ZB GaAs, complex of a tin-for-gallium substitution and a gallium monovacancy, charge -1, spin 1/2, about C1 symmetry, nucleus: As with 3 Ga at 2.42 to 2.45 Å, 3.65 Å from the atom with the most spin / DD-PBE0 on HSE06 geometries (remark: probably depends on the cell's size; sensitive to the k-mesh; the isotropic part lacks core polarization) / isotropic ⁷⁵As hyperfine coupling a: 104 MHz / axial ⁷⁵As hyperfine coupling b (A∥ = a + 2b): 18.9 MHz